First-principles data

formula & theory & remark & separation work [J/m^2] \\
\hline
P-6m2 WN(10-12)/Amm2 BaTiO3(100) interface & r2SCAN+rVV10 & this method failed a lab check: work of separation & 2.97 \\